First-principles data

HSE06 predicts that a substitutional Sc impurity at the Al site in alpha-Al$_2$O$_3$ (space group R-3c) (charge -1, spin 1/2, about C1 symmetry, nucleus: Al with 6 O at 1.84 to 2.00 Å, 2.85 Å from the atom with the most spin) (remark: the isotropic part lacks core polarization) has a smallest-magnitude principal value of the ²⁷Al hyperfine tensor of 6.27 MHz, a principal ²⁷Al hyperfine coupling of second-largest magnitude of 6.45 MHz and a largest-magnitude principal component of A(²⁷Al) of 8.14 MHz.